LDA run on AlCuI3Br (space group Cm) finished: hole mass (harmonic mean over directions) = 0.801 m_e
PBE+U run on Si2N2O (space group Imm2) (remark: doubtful) finished: hole mass (harmonic mean over directions) = 2.181 m_e
PBE+D3 run on rhombohedral perovskite CsGeBr3, using the CsGeCl3 cell parameters (remark: doubtful: the gap is so narrow that the bands may be inverted) finished: hole mass (harmonic mean over directions) = 0.024 m_e
PBE run on InCuCs2Br6 (space group I4/mmm) finished: hole mass (harmonic mean over directions) = 1.037 m_e